Simulation summary

Task: estimate the r2SCAN+rVV10 on rev-vdW-DF2 geometries result for an ordered monolayer of the phosphonic acid C4H11O3P (R-PO(OH)2 → RPO3H* + H*, R = butyl, H* on a surface anion) on uncoated rutile-phase GeO2(110) (2.8 molecules per nm², 1 per cell) (remark: not checked against measurements; sensitive to the slab's thickness).
Answer: reaction energy per molecule (from the uncoated surface and the gas, negative if favourable) -3.70 eV

Q: What does rev-vdW-DF2 give for an ordered monolayer of the carboxylic acid C5H10O2 (R-COOH → RCOO* + ½ H2, R = butyl) on adsorbate-free RuAl(110) (5.32 molecules per nm², 2 per cell) (remark: not checked against measurements; r2SCAN+rVV10's magnetism here may be an artefact)?
A: The reaction energy per molecule (from the uncoated surface and the gas, negative if favourable) is -1.58 eV, the reaction energy per area (from the uncoated surface and the gas, negative if favourable) is -8.4 eV/nm² and the work function of the uncoated surface is 4.95 eV.

Task: estimate the optB88-vdW on rev-vdW-DF2 geometries result for an ordered monolayer of the thiol C6HF5S (R-SH → RS* + H*, R = pentafluorophenyl, H* on a surface anion) on bare monoclinic HfO2(001) (2.53 molecules per nm², 2 per cell) (remark: not checked against measurements; the surface may rebuild to a lower form; includes a rearrangement of the surface).
Answer: reaction energy per molecule (from the uncoated surface and the gas, negative if favourable) -2.13 eV

Task: estimate the optB88-vdW on rev-vdW-DF2 geometries result for an ordered monolayer of the thiol C2H6S (R-SH → RS* + ½ H2, R = ethyl) on clean platinum (111) surface (4.28 molecules per nm², 2 per cell) (remark: not checked against measurements).
Answer: reaction energy per molecule (from the uncoated surface and the gas, negative if favourable) -1.59 eV

Q: What does r2SCAN+rVV10 on rev-vdW-DF2 geometries give for an ordered monolayer of the thiol C6H5F9S (R-SH → RS* + ½ H2, R = 1H,1H,2H,2H-perfluorohexyl) on clean tantalum (110) surface (3.72 molecules per nm², 2 per cell) (remark: not checked against measurements)?
A: The reaction energy per molecule (from the uncoated surface and the gas, negative if favourable) is -3.63 eV and the work function of the uncoated surface is 5.01 eV.

Task: estimate the rev-vdW-DF2 result for an ordered monolayer of the phosphonic acid C12H27O3P (R-PO(OH)2 → RPO3H* + ½ H2, R = dodecyl) on clean titanium (0001) surface (4.49 molecules per nm², 1 per cell) (remark: not checked against measurements; r2SCAN+rVV10's magnetism here may be an artefact; without spin, though the layer may be magnetic).
Answer: reaction energy per molecule (from the uncoated surface and the gas, negative if favourable) -4.79 eV and reaction energy per area (from the uncoated surface and the gas, negative if favourable) -21.5 eV/nm²

Q: What does rev-vdW-DF2 give for an ordered monolayer of the carboxylic acid C5H10O2 (R-COOH → RCOO* + H*, R = butyl, H* on a surface anion) on uncoated rutile-phase SnO2(110) (2.33 molecules per nm², 1 per cell) (remark: not checked against measurements; sensitive to the slab's thickness)?
A: The reaction energy per molecule (from the uncoated surface and the gas, negative if favourable) is -2.82 eV and the reaction energy per area (from the uncoated surface and the gas, negative if favourable) is -6.6 eV/nm².

Task: estimate the r2SCAN+rVV10 on rev-vdW-DF2 geometries result for an ordered monolayer of the thiol C12H23F3S (R-SH → RS* + ½ H2, R = 12,12,12-trifluorododecyl) on clean silver (111) surface (4.63 molecules per nm², 1 per cell) (remark: not checked against measurements; without the metal adatoms that real thiolates bind).
Answer: reaction energy per molecule (from the uncoated surface and the gas, negative if favourable) -1.89 eV

Task: estimate the r2SCAN+rVV10 on rev-vdW-DF2 geometries result for an ordered monolayer of the carboxylic acid C12H25NO2 (R-COOH → RCOO* + ½ H2, R = 11-aminoundecyl) on adsorbate-free NiAl(110) (4.33 molecules per nm², 1 per cell) (remark: not checked against measurements).
Answer: reaction energy per molecule (from the uncoated surface and the gas, negative if favourable) -2.52 eV and work function of the uncoated surface 4.86 eV

Q: What does rev-vdW-DF2 give for an ordered monolayer of the carboxylic acid C13H23F3O2 (R-COOH → RCOO* + ½ H2, R = 12,12,12-trifluorododecyl) on clean gold (111) surface (3.43 molecules per nm², 1 per cell) (remark: not checked against measurements; without the herringbone reconstruction)?
A: The reaction energy per molecule (from the uncoated surface and the gas, negative if favourable) is -0.69 eV, the reaction energy per area (from the uncoated surface and the gas, negative if favourable) is -2.4 eV/nm² and the work function of the uncoated surface is 5.46 eV.

Task: estimate the r2SCAN+rVV10 on rev-vdW-DF2 geometries result for an ordered monolayer of the alcohol C10H5F17O (R-OH → RO* + ½ H2, R = 1H,1H,2H,2H-perfluorodecyl) on clean copper (100) surface (2.63 molecules per nm², 1 per cell) (remark: not checked against measurements).
Answer: reaction energy per molecule (from the uncoated surface and the gas, negative if favourable) -1.47 eV and work function of the uncoated surface 4.66 eV

Task: estimate the BEEF-vdW on rev-vdW-DF2 geometries result for an ordered monolayer of the thiol C10H5F17S (R-SH → RS* + ½ H2, R = 1H,1H,2H,2H-perfluorodecyl) on bare CoSi2(111), ending in a Si-Co-Si trilayer (3.28 molecules per nm², 2 per cell) (remark: not checked against measurements).
Answer: reaction energy per molecule (from the uncoated surface and the gas, negative if favourable) -1.88 eV and work function of the uncoated surface 5.37 eV

Task: estimate the optB88-vdW on rev-vdW-DF2 geometries result for an ordered monolayer of the thiol C18H38S (R-SH → RS* + H*, R = octadecyl, H* on a surface anion) on adsorbate-free hexagonal-phase La2O3(0001) (2.99 molecules per nm², 2 per cell) (remark: not checked against measurements; includes a rearrangement of the surface).
Answer: reaction energy per molecule (from the uncoated surface and the gas, negative if favourable) -3.15 eV

Task: estimate the rev-vdW-DF2 result for an ordered monolayer of the phosphonic acid C12H27O3P (R-PO(OH)2 → RPO3* + H2, R = dodecyl) on bare Rh(111) (4.02 molecules per nm², 1 per cell) (remark: not checked against measurements).
Answer: reaction energy per molecule (from the uncoated surface and the gas, negative if favourable) -1.76 eV, reaction energy per area (from the uncoated surface and the gas, negative if favourable) -7.1 eV/nm² and work function of the uncoated surface 5.47 eV

Task: estimate the r2SCAN+rVV10 on rev-vdW-DF2 geometries result for an ordered monolayer of the phosphonic acid C4H11O3P (R-PO(OH)2 → RPO3H* + ½ H2, R = butyl) on clean aluminum (111) surface (4.15 molecules per nm², 2 per cell) (remark: not checked against measurements; a thicker slab binds a little more weakly).
Answer: reaction energy per molecule (from the uncoated surface and the gas, negative if favourable) -2.77 eV

Task: estimate the rev-vdW-DF2 result for an ordered monolayer of the phosphonic acid C12H24F3O3P (R-PO(OH)2 → RPO3H* + ½ H2, R = 12,12,12-trifluorododecyl) on clean iridium (111) surface (3.14 molecules per nm², 1 per cell) (remark: not checked against measurements; a thicker slab probably binds a little more strongly).
Answer: reaction energy per molecule (from the uncoated surface and the gas, negative if favourable) -2.25 eV and reaction energy per area (from the uncoated surface and the gas, negative if favourable) -7.1 eV/nm²

Q: What does BEEF-vdW on rev-vdW-DF2 geometries give for an ordered monolayer of the amine C18H39N (R-NH2 → RNH2*, R = octadecyl) on adsorbate-free ZrN(100) (3.18 molecules per nm², 1 per cell) (remark: not checked against measurements)?
A: The reaction energy per molecule (from the uncoated surface and the gas, negative if favourable) is -1.79 eV and the work function of the uncoated surface is 2.71 eV.

Q: What does r2SCAN+rVV10 on rev-vdW-DF2 geometries give for an ordered monolayer of the alkene C10H20 (C-H* + R-CH=CH2 → C-CH2CH2R*, R = octyl) on diamond(111) with complete H termination of the top C atoms, one H each (5.21 molecules per nm², 2 per cell) (remark: not checked against measurements)?
A: The reaction energy per molecule (from the uncoated surface and the gas, negative if favourable) is -1.03 eV.

Task: estimate the BEEF-vdW on rev-vdW-DF2 geometries result for an ordered monolayer of the phosphonic acid C4H11O3P (R-PO(OH)2 → RPO3H* + ½ H2, R = butyl) on bare Pd(111) (4.36 molecules per nm², 2 per cell) (remark: not checked against measurements; r2SCAN+rVV10's magnetism here may be an artefact).
Answer: reaction energy per molecule (from the uncoated surface and the gas, negative if favourable) -0.66 eV and work function of the uncoated surface 5.47 eV

Task: estimate the rev-vdW-DF2 result for an ordered monolayer of the silanetriol C6H8O3Si (O-H* + R-Si(OH)3 → O-Si(OH)2R* + H2O, R = phenyl) on hydroxylated α-Al2O3(1-102) with 4.1 terminal and 4.1 bridging OH per nm² (4.11 molecules per nm², 2 per cell) (remark: not checked against measurements; the silanes aren't cross-linked; protons moved, so the layer isn't quite the equation's product).
Answer: reaction energy per molecule (from the uncoated surface and the gas, negative if favourable) -2.27 eV and reaction energy per area (from the uncoated surface and the gas, negative if favourable) -9.3 eV/nm²

Task: estimate the r2SCAN+rVV10 on rev-vdW-DF2 geometries result for an ordered monolayer of the phosphonic acid C10H6F17O3P (R-PO(OH)2 → RPO3H* + ½ H2, R = 1H,1H,2H,2H-perfluorodecyl) on clean cobalt (0001) surface (2.72 molecules per nm², 1 per cell) (remark: not checked against measurements).
Answer: reaction energy per molecule (from the uncoated surface and the gas, negative if favourable) -2.10 eV and work function of the uncoated surface 5.11 eV

Q: What does r2SCAN+rVV10 on rev-vdW-DF2 geometries give for an ordered monolayer of the sulfonic acid C8H18O3S (R-SO3H → RSO3* + H*, R = octyl, H* on a surface anion) on adsorbate-free AlN(10-10) (4.32 molecules per nm², 2 per cell) (remark: not checked against measurements)?
A: The reaction energy per molecule (from the uncoated surface and the gas, negative if favourable) is -5.22 eV.

Q: What does r2SCAN+rVV10 on rev-vdW-DF2 geometries give for an ordered monolayer of the alcohol C18H38O (R-OH → RO* + H*, R = octadecyl, H* on a surface anion) on bare Ga2O3(010) in its β phase (1.46 molecules per nm², 1 per cell) (remark: not checked against measurements; the uncoated surface has a lower, rebuilt form; includes a rearrangement of the surface)?
A: The reaction energy per molecule (from the uncoated surface and the gas, negative if favourable) is -4.05 eV.

Q: What does rev-vdW-DF2 give for an ordered monolayer of the thiol C4H10S (R-SH → RS* + ½ H2, R = butyl) on unpassivated tetragonal W2N(001) slab with the β-Mo2N structure (5.46 molecules per nm², 1 per cell) (remark: not checked against measurements; the uncoated surface has a lower, rebuilt form)?
A: The reaction energy per molecule (from the uncoated surface and the gas, negative if favourable) is -2.52 eV and the reaction energy per area (from the uncoated surface and the gas, negative if favourable) is -13.8 eV/nm².